{"compound": "K5UBr8", "space_group": "I-4", "method": "r2SCAN+U", "electron effective mass m_e* along the c direction [m_0]": 45}
{"compound": "orthorhombic Sc3VO7", "space_group": "C2221", "method": "r²SCAN", "electron effective mass m_e* along the c direction [m_0]": 1.1, "conduction-band effective mass along b [m_0]": 3.8, "effective mass of electrons along the crystallographic a axis [m_0]": 4.8}
{"compound": "molybdenite (molybdenum disulfide)", "space_group": "P63/mmc", "method": "r2SCAN+rVV10", "m_e* in the ab plane [m_0]": 0.53, "electron effective mass m_e* along the c direction [m_0]": 3.5, "observed": "MoS2 (P63/mmc): electron mass = 0.85 m_e (approximate, electron-doped surface layer, density of order 1e13 cm-2, ARPES)"}
{"compound": "KNaCuF6", "space_group": "P312", "method": "r²SCAN", "m_e* in the ab plane [m_0]": 50, "electron effective mass m_e* along the c direction [m_0]": 32}
{"compound": "monoclinic TlP2IO8", "space_group": "C2/m", "method": "r²SCAN", "conduction-band effective mass along b [m_0]": 0.39, "conduction-band effective mass at 9° from [10−1] [m_0]": 5.7}
{"compound": "orthorhombic RbErZnTe3", "space_group": "Cmcm", "method": "r2SCAN+rVV10", "effective mass of electrons along the crystallographic a axis [m_0]": 0.21, "electron effective mass m_e* along the c direction [m_0]": 1.0, "conduction-band effective mass along b [m_0]": 2.9}
{"compound": "rhombohedral LuIn(BO3)2", "space_group": "R-3", "method": "r²SCAN", "m_e* in the ab plane [m_0]": 0.51, "electron effective mass m_e* along the c direction [m_0]": 0.74}
{"compound": "RbLaTe4", "space_group": "P4/nbm", "method": "r2SCAN+rVV10", "m_e* in the ab plane [m_0]": 0.37, "electron effective mass m_e* along the c direction [m_0]": 5.9}